Simulation summary

When thermal ALD of Cu on Cu(111) from [CuI]3, then O2, then NH3 (doses: 10 Pa for 2 s then 100 Pa for 10 s then 100 Pa for 10 s, with 5 s purges) is calculated with a mean-field microkinetic model on RPBE//rev-vdW-DF2 (worse than guessing on published processes) (remark: this model missed its lab check; growth may be false or begin too cold, as the functionals may put it too far downhill; saturation is unsure, as dense layers rebuild the surface; self-limited growth), the net Cu deposition per ALD cycle at 300 °C is 3.9 atoms/nm².